DFT results

SrGe2 [Pnma] by HSE -> computed minimum direct band gap 0.97 eV
monoclinic Ni3Se2S4 [P2_1/c, No. 14] by HSE -> computed minimum direct band gap 1.93 eV
monoclinic AsPS4 [Cc, No. 9] by HSE -> computed minimum direct band gap 3.59 eV
Bi2CdSe4 [C2/m] by HSE -> computed minimum direct band gap 1.66 eV
RbErO2 [R-3m] by HSE (remark: 4f levels left out) -> computed minimum direct band gap 5.31 eV
rhombohedral CsCoC2O6 [R-3, No. 148] by r²SCAN -> computed minimum direct band gap 2.16 eV
trigonal NiCs2Sb2 [P3_121, No. 152] by HSE -> computed minimum direct band gap 0.47 eV
monoclinic LiSbO3 [C2/m, No. 12] by HSE -> computed minimum direct band gap 5.00 eV, volumetric mass density 4.94 g/cm³, ΔE vs. competing phases 50 meV/atom
hexagonal SrAs [P-62m, No. 189] by HSE -> computed minimum direct band gap 1.52 eV
monoclinic MnNiTb2O6 [P2_1/c, No. 14] by r2SCAN+U (remark: 4f levels left out) -> computed minimum direct band gap 2.34 eV
orthorhombic AgCa4PSe2 [Cmmm, No. 65] by HSE -> computed minimum direct band gap 1.63 eV
orthorhombic BeMgH4 [Cmcm, No. 63] by HSE -> computed minimum direct band gap 4.61 eV, volumetric mass density 1.16 g/cm³, ΔE vs. competing phases 13 meV/atom